Simulation summary

r2SCAN+rVV10 gives amorphous Hf50Si50 oxynitride with 50% N (remark: a learned potential made the glass) a density of 6.68 g/cm³.

r2SCAN+rVV10 gives amorphous Al62Y38 oxynitride with 25% N (remark: a learned potential made the glass) a density of 4.010 g/cm³, a Young's modulus of 137.384 GPa, a mean coordination of the cations of 4.960, a mean bond length of 2.066 Å and a formation energy of -2.935 eV/atom.

r2SCAN+rVV10 gives amorphous Si60Mg40 oxynitride with 46% N (remark: a learned potential made the glass) a density of 2.89 g/cm³.

r2SCAN+rVV10 predicts that HfO2–Al2O3–TiO2 glass (82.6 mol% HfO2, 8.7 mol% Al2O3, 8.7 mol% TiO2) (remark: a learned potential made the glass) has a density of 8.27 g/cm³.

r2SCAN+rVV10 predicts that ZnO–SnO2–Ga2O3 glass (62.2 mol% ZnO, 26.7 mol% SnO2, 11.1 mol% Ga2O3) (remark: a learned potential made the glass) has a density of 5.81 g/cm³.

r2SCAN+rVV10 gives Ge8Sb8Te84 glass (at.%) (remark: a learned potential made the glass) a density of 5.67 g/cm³.

r2SCAN+rVV10 gives Sb11Se89 glass (at.%) (remark: a learned potential made the glass) a density of 4.50 g/cm³.

r2SCAN+rVV10 gives amorphous As50In10Ge8Se32 (remark: a learned potential made the glass) a density of 4.95 g/cm³.

r2SCAN+rVV10 predicts that amorphous Sc36Al35Hf29 oxide (remark: a learned potential made the glass) has a density of 5.53 g/cm³.

a learned potential gives Al2O3–SiO2 glass (40.8 mol% Al2O3, 59.2 mol% SiO2) a density of 2.578 g/cm³, a number density of 76.764 atoms/nm³ and a mean coordination of the cations of 4.218.

r2SCAN+rVV10 gives Al2O3–SiO2–Y2O3 glass (30.8 mol% Al2O3, 46.2 mol% SiO2, 23.1 mol% Y2O3) (remark: a learned potential made the glass) a density of 3.64 g/cm³.

r²SCAN gives glassy Zr61W39 (at.%) (remark: a learned potential made the glass) a density of 10.356 g/cm³, a mean coordination of 12.53, a mean bond length of 3.084 Å and a formation energy of 0.212 eV/atom.